First-principles data

CsSnF2Br [Cm], (010) surface, 7.1 Å film; BEEF-vdW (remark: doubtful: it includes the strain energy of another functional's geometry); surface energy: 0.1 J/m2
AgHf6Sb2 [P-62m], (10-10) face, 13.3 Å thick film; PBEsol; surface energy: 1.8 J/m2
In8Ag [I4/mmm], (100) face, 14.7 Å thick film; SevenNet-0 (machine-learned potential); surface energy: 0.3 J/m2
Mn2YSi2 [I4/mmm], (100) face, 3.8 Å thick film; vdW-DF-C09 (remark: doubtful: it includes the strain energy of another functional's geometry); surface energy: 2.5 J/m2
ZrGa2 [Cmmm], (010) surface, 12.8 Å film; AM05 (remark: doubtful: it includes the strain energy of another functional's geometry); surface energy: 1.4 J/m2
FeIrCo4 [Pmmm], (110) surface, 6.2 Å film; HSEsol (remark: not the ground state; doubtful: it includes the strain energy of another functional's geometry); surface energy: 2.4 J/m2
Y3PTe2 [P-3m1], (10-10) surface, 10.7 Å film; PET-OMat-S (machine-learned potential); surface energy: 0.9 J/m2
Mg2SSe [Pmmn], (010) face, 5.3 Å thick film; optB86b-vdW (remark: doubtful: it includes the strain energy of another functional's geometry); surface energy: 0.5 J/m2
GaNiPtSc [P6_3mc], (10-10) face, 10.8 Å thick film; optPBE-vdW (remark: doubtful: it includes the strain energy of another functional's geometry); surface energy: 1.9 J/m2
Ag4In5 [C2/m], (100) surface, 5.0 Å film; PET-OMat-S (machine-learned potential); surface energy: 0.5 J/m2
Sn2Al3ZnCa3 [P-62m], (10-10) face, 18.8 Å thick film; SCAN+rVV10 (remark: doubtful: it includes the strain energy of another functional's geometry); surface energy: 0.9 J/m2
YScSe2 [R3m], (11-20) surface, 9.6 Å film; PBEsol; surface energy: 1.1 J/m2
Sr4SbTe2Cl [I4/mmm], (100) face, 6.5 Å thick film; PBEsol; surface energy: 0.3 J/m2
Ni5Mg [Cmmm], (100) face, 10.7 Å thick film; SOGGA (remark: doubtful: it includes the strain energy of another functional's geometry); surface energy: 2.3 J/m2
PtCo3Rh [R3m], (11-20) face, 6.5 Å thick film; MACE-MPA-0 (machine-learned potential); surface energy: 2.2 J/m2
GaNiF6 [R-3], (10-10) face, 7.1 Å thick film; PET-OMat-S (machine-learned potential); surface energy: 0.6 J/m2
Cd4ZnSTe4 [Imm2], (100) surface, 8.9 Å film; r²SCAN (remark: doubtful: it includes the strain energy of another functional's geometry); surface energy: 0.3 J/m2
Ti6CN2 [P4_2/mnm], (001) face, 18.2 Å thick film; PBEsol; surface energy: 3.0 J/m2
Ni5Fe3 [R3m], (11-20) face, 4.9 Å thick film; N12 (remark: doubtful: it includes the strain energy of another functional's geometry); surface energy: 2.5 J/m2
Al2FeLiO6 [C2/m], (010) face, 8.4 Å thick film; PET-OMat-S+D3(BJ) (machine-learned potential) (remark: not the ground state); surface energy: 1.6 J/m2
Zn6Ti [R-3m], (0001) face, 13.8 Å thick film; LDA (remark: doubtful: it includes the strain energy of another functional's geometry); surface energy: 1.6 J/m2
Cd2OS [I-42d], (110) surface, 5.8 Å film; r²SCAN; surface energy: 0.6 J/m2
Ti2HfSi2 [P4/mbm], (100) face, 6.9 Å thick film; MACE-MPA-0 (machine-learned potential); surface energy: 2.2 J/m2
Sn2Au3Pd2 [C2/m], (010) face, 3.5 Å thick film; HSE06 (remark: doubtful: it includes the strain energy of another functional's geometry); surface energy: 0.9 J/m2
CdMgSeTe [R3m], (11-20) face, 11.0 Å thick film; r²SCAN; surface energy: 0.3 J/m2
GaRhO4 [I4_1md], (100) face, 9.5 Å thick film; r²SCAN; surface energy: 1.2 J/m2
Co2FeCr [I-4m2], (100) face, 3.5 Å thick film; PBEsol; surface energy: 3.4 J/m2
MnGaSn [I4/mmm], (001) surface, 6.1 Å film; r²SCAN; surface energy: 0.7 J/m2
Hf5YN6 [C2/m], (010) face, 14.5 Å thick film; PBEsol; surface energy: 3.3 J/m2
InCu3 [I4/mmm], (100) face, 5.7 Å thick film; r²SCAN; surface energy: 1.3 J/m2
PtAg [P4/nmm], (110) surface, 3.9 Å film; HSE06 (remark: doubtful: it includes the strain energy of another functional's geometry); surface energy: 1.5 J/m2
Mn2AlSi [I4/mmm], (100) surface, 3.7 Å film; r²SCAN; surface energy: 1.5 J/m2